{"formula": "Y3ScAl4", "sg": "P4/mmm", "xc": "r2SCAN", "D(E_F) [per eV per atom]": 0.35}
{"formula": "orthorhombic Sn3Pd2Ba3", "sg": "Cmcm", "xc": "r2SCAN", "D(E_F) [per eV per atom]": 0.46}
{"formula": "tetragonal Al4ZnNi2Ti", "sg": "I4/mmm", "xc": "r2SCAN", "D(E_F) [per eV per atom]": 0.49}
{"formula": "orthorhombic Ag2PdSc", "sg": "Pmmn", "xc": "r2SCAN", "D(E_F) [per eV per atom]": 0.42}
{"formula": "triclinic Bi2Pd8Zr", "sg": "P-1", "xc": "r2SCAN", "D(E_F) [per eV per atom]": 0.45}
{"formula": "orthorhombic Mn2YAsN", "sg": "Cmcm", "xc": "r2SCAN", "D(E_F) [per eV per atom]": 0.40}
{"formula": "tetragonal SnIr2Ti2", "sg": "P4/mbm", "xc": "r2SCAN", "D(E_F) [per eV per atom]": 0.17}
{"formula": "orthorhombic AlInPt", "sg": "Pnma", "xc": "r2SCAN", "D(E_F) [per eV per atom]": 0.34}
{"formula": "orthorhombic MnZrB4", "sg": "Pbam", "xc": "r2SCAN", "D(E_F) [per eV per atom]": 0.25}
{"formula": "Ba6Ge5N2", "sg": "Pmmn", "xc": "r2SCAN", "D(E_F) [per eV per atom]": 0.19}
{"formula": "cubic GaZnLaSr", "sg": "F-43m", "xc": "r2SCAN", "D(E_F) [per eV per atom]": 0.45}
{"formula": "monoclinic Sn3In8", "sg": "C2/m", "xc": "r2SCAN", "D(E_F) [per eV per atom]": 0.44}
{"formula": "monoclinic SnPtBa", "sg": "C2/m", "xc": "r2SCAN", "D(E_F) [per eV per atom]": 0.44}
{"formula": "orthorhombic Sc4LaS6", "sg": "Cmcm", "xc": "r2SCAN", "D(E_F) [per eV per atom]": 0.36}
{"formula": "tetragonal Pd4Mg3Sc", "sg": "P4/mmm", "xc": "r2SCAN", "D(E_F) [per eV per atom]": 0.34}
{"formula": "orthorhombic RhPrC2", "sg": "Amm2", "xc": "r2SCAN", "D(E_F) [per eV per atom]": 0.18}
{"formula": "trigonal Zn8AgSc3", "sg": "P3m1", "xc": "r2SCAN", "D(E_F) [per eV per atom]": 0.56}
{"formula": "hexagonal Sn2V6YGe4", "sg": "P6/mmm", "xc": "r2SCAN", "D(E_F) [per eV per atom]": 0.26}
{"formula": "tetragonal RuDyAsO", "sg": "P4/nmm", "xc": "r2SCAN", "D(E_F) [per eV per atom]": 0.23}
{"formula": "orthorhombic IrLa2", "sg": "Pnma", "xc": "r2SCAN", "D(E_F) [per eV per atom]": 0.83}
{"formula": "orthorhombic InSc3O", "sg": "Cmcm", "xc": "r2SCAN", "D(E_F) [per eV per atom]": 0.61}
{"formula": "tetragonal FeCo2Ge", "sg": "P4/mmm", "xc": "r2SCAN", "D(E_F) [per eV per atom]": 0.24}
{"formula": "orthorhombic Ru2Sr2GeN", "sg": "Immm", "xc": "r2SCAN", "D(E_F) [per eV per atom]": 0.46}
{"formula": "ThAl3", "sg": "P63/mmc", "xc": "r2SCAN", "D(E_F) [per eV per atom]": 0.55}
{"formula": "orthorhombic Al3Fe2La", "sg": "Cmcm", "xc": "r2SCAN", "D(E_F) [per eV per atom]": 0.57}
{"formula": "tetragonal Ga2Co5Ti", "sg": "I4/mmm", "xc": "r2SCAN", "D(E_F) [per eV per atom]": 0.38}
{"formula": "monoclinic Cr5Te8", "sg": "C2/m", "xc": "r2SCAN+rVV10", "D(E_F) [per eV per atom]": 0.28}
{"formula": "orthorhombic Sn2InRh", "sg": "Cmcm", "xc": "r2SCAN", "D(E_F) [per eV per atom]": 0.36}
{"formula": "orthorhombic AlZr3N", "sg": "Cmcm", "xc": "r2SCAN", "D(E_F) [per eV per atom]": 0.51}
{"formula": "cubic AlLa3O", "sg": "Pm-3m", "xc": "r2SCAN+rVV10", "D(E_F) [per eV per atom]": 0.48}
{"formula": "Y5GeSi2", "sg": "I4/mcm", "xc": "r2SCAN", "D(E_F) [per eV per atom]": 0.95}
{"formula": "tetragonal Pt6TaMg", "sg": "P4/mmm", "xc": "r2SCAN", "D(E_F) [per eV per atom]": 0.48}